r2SCAN gives NaPd2Te3 [P-3m1] a density-of-states ratio g(E_F)/⟨g(E)⟩ (average taken on the emptier side) of 0.070 and an average density of states on the emptier side of 0.34 per eV per atom.

r2SCAN gives TiRh3B [Pm-3m] a density-of-states ratio g(E_F)/⟨g(E)⟩ (average taken on the emptier side) of 0.35 and an average density of states on the emptier side of 0.46 per eV per atom.

r2SCAN predicts that HfCo3B2 [P6/mmm] has a density-of-states ratio g(E_F)/⟨g(E)⟩ (average taken on the emptier side) of 0.53 and an average density of states on the emptier side of 0.62 per eV per atom.

r2SCAN gives LaRhGe [Pnma] a density-of-states ratio g(E_F)/⟨g(E)⟩ (average taken on the emptier side) of 0.61 and an average density of states on the emptier side of 0.50 per eV per atom.

r2SCAN gives WRu3Ga2 [P-3m1] a density-of-states ratio g(E_F)/⟨g(E)⟩ (average taken on the emptier side) of 0.33 and an average density of states on the emptier side of 0.45 per eV per atom.

r2SCAN gives TaVMoOs [F-43m] a density-of-states ratio g(E_F)/⟨g(E)⟩ (average taken on the emptier side) of 0.44 and an average density of states on the emptier side of 0.62 per eV per atom.

r2SCAN gives La6Pd7Bi6 [C222] a density-of-states ratio g(E_F)/⟨g(E)⟩ (average taken on the emptier side) of 0.15 and an average density of states on the emptier side of 0.41 per eV per atom.

r2SCAN predicts that BaCuAs [P-6m2] has a density-of-states ratio g(E_F)/⟨g(E)⟩ (average taken on the emptier side) of 0.15 and an average density of states on the emptier side of 0.38 per eV per atom.

r2SCAN predicts that LaRhTe [P3m1] has a density-of-states ratio g(E_F)/⟨g(E)⟩ (average taken on the emptier side) of 0.17 and an average density of states on the emptier side of 0.47 per eV per atom.

r2SCAN gives monoclinic tantalum(IV) telluride [C2/m] a density-of-states ratio g(E_F)/⟨g(E)⟩ (average taken on the emptier side) of 1.00 and an average density of states on the emptier side of 0.42 per eV per atom.